| crystal | symmetry | case | method | remark | result |
|---|---|---|---|---|---|
| TiRuAl2 | F-43m | ε_biax = +1.5% in the (111) plane | vdW-DF-C09 | - | directional harmonic mean hole mass ⟨1/m_h*⟩⁻¹ 0.612 m₀ |
| NaAs3O4I2 | Amm2 | at p = 4 GPa | TASK | - | directional harmonic mean hole mass ⟨1/m_h*⟩⁻¹ 0.515 m₀ |
| ordered In0.25Ga0.75S | R3m | - | rev-vdW-DF2 | - | directional harmonic mean hole mass ⟨1/m_h*⟩⁻¹ 0.335 m₀ |
| Be2Si2P3Bi | C2 | - | SCAN+rVV10 | - | directional harmonic mean hole mass ⟨1/m_h*⟩⁻¹ 0.310 m₀ |
| KBaP | F-43m | - | DFT (PBEsol) | doubtful | directional harmonic mean hole mass ⟨1/m_h*⟩⁻¹ 1.206 m₀ |
| YBiO4 | I41/amd | - | r2SCAN meta-GGA | doubtful | directional harmonic mean hole mass ⟨1/m_h*⟩⁻¹ 1.309 m₀ |
| C6H4BCl3N2S | C2/m | - | rVV10 | doubtful | directional harmonic mean hole mass ⟨1/m_h*⟩⁻¹ 2.406 m₀ |
| SbCl5 | P63/mmc | - | r2SCAN+D3(BJ) | doubtful | directional harmonic mean hole mass ⟨1/m_h*⟩⁻¹ 3.833 m₀ |
| Mg3Nb2S8 | C2/m | - | r2SCAN meta-GGA | - | directional harmonic mean hole mass ⟨1/m_h*⟩⁻¹ 1.092 m₀ |
| Zr3Pt2NiGe3 | P3m1 | - | r2SCAN+SOC | - | directional harmonic mean hole mass ⟨1/m_h*⟩⁻¹ 0.484 m₀ |
| ordered GaTe0.25Se0.75 | Cm | [010] axis strained uniaxially by +2.4% | TASK | - | directional harmonic mean hole mass ⟨1/m_h*⟩⁻¹ 0.379 m₀ |
| PbLa2ZrO6 | R32 | - | DFT (PBEsol) | - | directional harmonic mean hole mass ⟨1/m_h*⟩⁻¹ 2.128 m₀ |
| Bi2SiN2O2 | P-3m1 | in the Bi2CN2O2 lattice | DFT-LDA | doubtful: the gap is so narrow that the bands may be inverted | directional harmonic mean hole mass ⟨1/m_h*⟩⁻¹ 0.897 m₀ |
| KH2PO3S | Cm | +3% biaxial strain in the (001) plane | DFT-LDA | - | directional harmonic mean hole mass ⟨1/m_h*⟩⁻¹ 7.146 m₀ |
| C20H8N2S4 | P21 | - | DFT-LDA | - | directional harmonic mean hole mass ⟨1/m_h*⟩⁻¹ 4.145 m₀ |
| Nb2SbO7F | Cmmm | ε_biax = +1.5% in the (001) plane | DFT (PBEsol) | - | directional harmonic mean hole mass ⟨1/m_h*⟩⁻¹ 2.294 m₀; elastic strain energy 8.422 meV atom⁻¹; direction-averaged in-plane stress σ_ip (positive for tension) 7.694 GPa |
| ordered Hf0.5Zr0.5GeO4 | P-42m | - | r2SCAN meta-GGA | doubtful | directional harmonic mean hole mass ⟨1/m_h*⟩⁻¹ 1.601 m₀ |
| ordered Cd0.4Mg0.6S0.6Se0.4 | Imm2 | ε_biax = -0.8% in the (010) plane | r2SCAN meta-GGA | - | directional harmonic mean hole mass ⟨1/m_h*⟩⁻¹ 0.553 m₀; elastic strain energy 0.956 meV atom⁻¹; direction-averaged in-plane stress σ_ip (positive for tension) -0.696 GPa |
| ordered W0.5Mo0.5SSe | P-6m2 | - | GFN1-xTB (tight binding) | doubtful: it relaxed to a cell whose proportions differ from the given one's by over 8% | directional harmonic mean hole mass ⟨1/m_h*⟩⁻¹ 1.084 m₀; arithmetic mean of the Voigt and Reuss shear moduli 33.11 GPa; Young's modulus (Voigt–Reuss–Hill average) 82.76 GPa; second-order elastic constant C11 165.8 GPa; second-order elastic constant C12 30.60 GPa |
| Tl4O5Te | I4/m | - | r2SCAN meta-GGA | - | directional harmonic mean hole mass ⟨1/m_h*⟩⁻¹ 0.868 m₀ |
| C16H8F6O6S2 | P-1 | at p = 1.5 GPa | r2SCAN+rVV10 | doubtful | directional harmonic mean hole mass ⟨1/m_h*⟩⁻¹ 2.494 m₀ |
| CsK2Ag3C6 | C2/m | - | r2SCAN meta-GGA | - | directional harmonic mean hole mass ⟨1/m_h*⟩⁻¹ 1.009 m₀ |
| PdS2Br6 | P-1 | - | rVV10 | doubtful | directional harmonic mean hole mass ⟨1/m_h*⟩⁻¹ 1.403 m₀ |
| Ga8AsP3Sb4 | C2 | - | r2SCAN meta-GGA | - | directional harmonic mean hole mass ⟨1/m_h*⟩⁻¹ 0.144 m₀ |